GGA-PBE run on beta-Si3N4 (space group P63/m), Se substituting for N (site 2 of 2), 1 in 16 finished: lattice parameter a = 7.821 Å, c-axis length = 2.960 Å, mean dopant-site bond length (CN = 3) = 2.301 Å, change in average atomic volume = 5.462 %
GGA-PBEsol run on (100)-oriented ordered Al0.5Ga0.5N surface (space group P-4m2), 11.0 Å thick layer finished: EA = 3.7 eV